First-principles data

an estimate of the branch point (r2SCAN+rVV10) gives monoclinic Ag3SbSe2S2 (C2, no. 5) (remark: by a rule for s and p bands) a charge neutrality level (CNL) measured from the top of the valence band of 0.65 eV.

an estimate of the branch point (r2SCAN+rVV10) gives alpha-CoV2O6 (C2/m) (remark: by a rule for s and p bands) a charge neutrality level (CNL) measured from the top of the valence band of -0.22 eV.